{"compound": "gaseous TaI5⁻", "system": "doublet, anion of: tantalum pentaiodide", "method": "ωB97X-D3(BJ)", "net atomic charge of tantalum in the Hirshfeld scheme [e]": 0.23, "lowest net atomic charge on I from Hirshfeld population analysis [e]": -0.31, "Hirshfeld charge of the most positive iodine atom [e]": -0.18, "Hirshfeld ρ_s(Ta)": 0.79, "lowest Hirshfeld spin population among the iodine atoms": 0.00, "maximum Hirshfeld atomic spin population for I": 0.07}
{"compound": "gaseous TaF3(OH)⁻", "system": "singlet, anion of: trifluoro(hydroxo)tantalum", "method": "ωB97X-D3(BJ)", "net atomic charge of tantalum in the Hirshfeld scheme [e]": 0.21, "lowest net atomic charge on F from Hirshfeld population analysis [e]": -0.32, "Hirshfeld charge of the most positive fluorine atom [e]": -0.30, "Hirshfeld charge on the hydroxyl group [e]": -0.27}
{"compound": "gaseous Ta(NEt2)2", "system": "name: bis(diethylamido)tantalum", "method": "ωB97X-D3(BJ)", "net atomic charge of tantalum in the Hirshfeld scheme [e]": 0.16, "Hirshfeld charge on each diethylamido ligand [e]": -0.08, "Hirshfeld ρ_s(Ta)": 0.96, "Hirshfeld spin population on each diethylamido ligand": 0.02}
{"compound": "gaseous Ta(NMe2)2", "system": "name: bis(dimethylamido)tantalum", "method": "ωB97X-D3(BJ)", "net atomic charge of tantalum in the Hirshfeld scheme [e]": 0.17, "Hirshfeld charge per dimethylamido ligand [e]": -0.09, "Hirshfeld ρ_s(Ta)": 0.97, "Hirshfeld spin population of each N(CH₃)₂ group": 0.01}
{"compound": "gaseous TaBr5", "system": "name: tantalum pentabromide", "method": "ωB97X-D3(BJ)", "net atomic charge of tantalum in the Hirshfeld scheme [e]": 0.48, "lowest net atomic charge on Br from Hirshfeld population analysis [e]": -0.14, "Hirshfeld charge of the most positive bromine atom [e]": -0.07}
{"compound": "gaseous TaO(OH)3⁻", "system": "doublet, anion of: trihydroxooxotantalum", "method": "ωB97X-D3(BJ)", "remark": "the ion is at best metastable", "net atomic charge of tantalum in the Hirshfeld scheme [e]": 0.45, "Hirshfeld (stockholder) charge of the terminal O directly attached to the central Ta [e]": -0.55, "Hirshfeld q(OH) per ligand [e]": -0.29, "Hirshfeld ρ_s(Ta)": 0.81, "Hirshfeld atomic spin population of the lone oxygen atom on the central tantalum": 0.03, "Hirshfeld spin density on each hydroxide ligand": 0.06}
{"compound": "gaseous TaF5(CO)⁻", "system": "doublet, anion of: carbonylpentafluorotantalum", "method": "ωB97X-D3(BJ)", "net atomic charge of tantalum in the Hirshfeld scheme [e]": 0.65, "lowest net atomic charge on F from Hirshfeld population analysis [e]": -0.32, "Hirshfeld charge of the most positive fluorine atom [e]": -0.27, "Hirshfeld (stockholder) charge of bound CO [e]": -0.18, "Hirshfeld ρ_s(Ta)": 0.37, "lowest Hirshfeld spin population among the fluorine atoms": 0.01}
{"compound": "gaseous TaO2H⁻", "system": "doublet, anion of: hydridodioxotantalum", "method": "ωB97X-D3(BJ)", "net atomic charge of tantalum in the Hirshfeld scheme [e]": 0.27, "Hirshfeld charge on each O atom [e]": -0.53, "net atomic charge of hydrogen in the Hirshfeld scheme [e]": -0.20, "Hirshfeld ρ_s(Ta)": 0.98, "Hirshfeld ρ_s per O atom": 0.00, "Hirshfeld ρ_s(H)": 0.02}
{"compound": "gaseous TaF(OH)⁺", "system": "triplet, cation of: fluoro(hydroxo)tantalum", "method": "ωB97X-D3(BJ)", "net atomic charge of tantalum in the Hirshfeld scheme [e]": 1.13, "net atomic charge of fluorine in the Hirshfeld scheme [e]": -0.15, "Hirshfeld charge on the hydroxyl group [e]": 0.02, "Hirshfeld ρ_s(Ta)": 1.95, "Hirshfeld ρ_s(F)": 0.03, "OH ligand Hirshfeld spin population": 0.02}
{"compound": "gaseous TaOCl⁻", "system": "doublet, anion of: chlorooxotantalum", "method": "ωB97X-D3(BJ)", "net atomic charge of tantalum in the Hirshfeld scheme [e]": -0.13, "net atomic charge of oxygen in the Hirshfeld scheme [e]": -0.50, "net atomic charge of chlorine in the Hirshfeld scheme [e]": -0.37, "Hirshfeld ρ_s(Ta)": 0.99, "Hirshfeld ρ_s(O)": -0.02, "Hirshfeld ρ_s(Cl)": 0.03}
{"compound": "gaseous TaCl4(OAc)⁻", "system": "doublet, anion of: (acetato)tetrachlorotantalum", "method": "ωB97X-D3(BJ)", "net atomic charge of tantalum in the Hirshfeld scheme [e]": 0.45, "lowest net atomic charge on Cl from Hirshfeld population analysis [e]": -0.34, "Hirshfeld charge of the most positive chlorine atom [e]": -0.25, "Hirshfeld charge on the acetato ligand [e]": -0.27, "Hirshfeld ρ_s(Ta)": 0.77, "lowest Hirshfeld spin population among the chlorine atoms": 0.02}
{"compound": "gaseous TaF4(OSiMe3)⁻", "system": "doublet, anion of: tetrafluoro(trimethylsiloxo)tantalum", "method": "ωB97X-D3(BJ)", "net atomic charge of tantalum in the Hirshfeld scheme [e]": 0.64, "lowest net atomic charge on F from Hirshfeld population analysis [e]": -0.32, "Hirshfeld charge of the most positive fluorine atom [e]": -0.30, "Hirshfeld charge on the trimethylsiloxo ligand [e]": -0.42, "Hirshfeld ρ_s(Ta)": 0.83, "lowest Hirshfeld spin population among the fluorine atoms": 0.01}
{"compound": "gaseous TaCl5(PMe3)", "system": "name: pentachloro(trimethylphosphine)tantalum", "method": "ωB97X-D3(BJ)", "net atomic charge of tantalum in the Hirshfeld scheme [e]": 0.50, "lowest net atomic charge on Cl from Hirshfeld population analysis [e]": -0.17, "Hirshfeld charge of the most positive chlorine atom [e]": -0.14, "Hirshfeld charge on the trimethylphosphine ligand [e]": 0.30}
{"compound": "gaseous TaH⁺", "system": "quartet, cation of: tantalum monohydride", "method": "ωB97X-D3(BJ)", "net atomic charge of tantalum in the Hirshfeld scheme [e]": 1.05, "net atomic charge of hydrogen in the Hirshfeld scheme [e]": -0.05, "Hirshfeld ρ_s(Ta)": 2.99, "Hirshfeld ρ_s(H)": 0.01}
{"compound": "gaseous Ta(O)H(OiPr)2⁻", "system": "doublet, anion of: hydridodiisopropoxooxotantalum", "method": "ωB97X-D3(BJ)", "remark": "the ion is at best metastable", "net atomic charge of tantalum in the Hirshfeld scheme [e]": 0.43, "Hirshfeld (stockholder) charge of the terminal O directly attached to the central Ta [e]": -0.52, "Hirshfeld (stockholder) charge of the terminal H directly attached to the central Ta [e]": -0.22, "least positive Hirshfeld charge on one isopropoxo ligand [e]": -0.36, "most positive Hirshfeld charge on one isopropoxo ligand [e]": -0.34, "Hirshfeld ρ_s(Ta)": 0.81}
{"compound": "gaseous TaH4", "system": "name: tantalum tetrahydride", "method": "ωB97X-D3(BJ)", "net atomic charge of tantalum in the Hirshfeld scheme [e]": 0.59, "Hirshfeld charge on each H atom [e]": -0.15, "Hirshfeld ρ_s(Ta)": 0.94, "Hirshfeld ρ_s per H atom": 0.02}
{"compound": "gaseous TaOF3", "system": "name: trifluorooxotantalum", "method": "ωB97X-D3(BJ)", "net atomic charge of tantalum in the Hirshfeld scheme [e]": 1.03, "net atomic charge of oxygen in the Hirshfeld scheme [e]": -0.39, "Hirshfeld charge on each F atom [e]": -0.21}
{"compound": "gaseous Ta(NtBu)(NMe2)", "system": "name: (tert-butylimido)(dimethylamido)tantalum", "method": "ωB97X-D3(BJ)", "net atomic charge of tantalum in the Hirshfeld scheme [e]": 0.28, "net charge on the tert-butylimido ligand from Hirshfeld population analysis [e]": -0.25, "Hirshfeld charge on the NMe2 ligand [e]": -0.03}
{"compound": "gaseous Ta(CH2Ph)Cl4⁺", "system": "doublet, cation of: (benzyl)tetrachlorotantalum", "method": "ωB97X-D3(BJ)", "net atomic charge of tantalum in the Hirshfeld scheme [e]": 0.64, "Hirshfeld charge on the benzyl ligand [e]": 0.50, "lowest net atomic charge on Cl from Hirshfeld population analysis [e]": -0.06, "Hirshfeld charge of the most positive chlorine atom [e]": -0.01, "Hirshfeld ρ_s(Ta)": 0.17, "Hirshfeld spin population on the benzyl ligand": 0.72}
{"compound": "gaseous TaCl3", "system": "name: tantalum trichloride", "method": "ωB97X-D3(BJ)", "remark": "a ground state's spin is unsure", "net atomic charge of tantalum in the Hirshfeld scheme [e]": 0.37, "Hirshfeld charge on each Cl atom [e]": -0.13}
{"compound": "gaseous Ta(NEt2)3⁺", "system": "doublet, cation of: tris(diethylamido)tantalum", "method": "ωB97X-D3(BJ)", "net atomic charge of tantalum in the Hirshfeld scheme [e]": 0.66, "Hirshfeld charge on each diethylamido ligand [e]": 0.11, "Hirshfeld ρ_s(Ta)": 0.96, "Hirshfeld spin population on each diethylamido ligand": 0.01}
{"compound": "gaseous TaCpCl4⁺", "system": "doublet, cation of: tetrachloro(cyclopentadienyl)tantalum", "method": "ωB97X-D3(BJ)", "net atomic charge of tantalum in the Hirshfeld scheme [e]": 0.58, "Hirshfeld partial charge on the cyclopentadienyl (Cp) ligand [e]": 0.42, "lowest net atomic charge on Cl from Hirshfeld population analysis [e]": -0.06, "Hirshfeld charge of the most positive chlorine atom [e]": 0.06, "Hirshfeld ρ_s(Ta)": 0.00, "Hirshfeld α − β electron population of the cyclopentadienyl ligand": 0.01}
{"compound": "gaseous TaH2Cl⁺", "system": "doublet, cation of: chlorodihydridotantalum", "method": "ωB97X-D3(BJ)", "net atomic charge of tantalum in the Hirshfeld scheme [e]": 1.01, "Hirshfeld charge on each H atom [e]": -0.06, "net atomic charge of chlorine in the Hirshfeld scheme [e]": 0.10, "Hirshfeld ρ_s(Ta)": 0.98, "Hirshfeld ρ_s per H atom": 0.00, "Hirshfeld ρ_s(Cl)": 0.01}
{"compound": "gaseous TaHF2⁻", "system": "doublet, anion of: difluorohydridotantalum", "method": "ωB97X-D3(BJ)", "net atomic charge of tantalum in the Hirshfeld scheme [e]": -0.18, "net atomic charge of hydrogen in the Hirshfeld scheme [e]": -0.21, "Hirshfeld charge on each F atom [e]": -0.30, "Hirshfeld ρ_s(Ta)": 0.96, "Hirshfeld ρ_s(H)": 0.03, "Hirshfeld ρ_s per F atom": 0.00}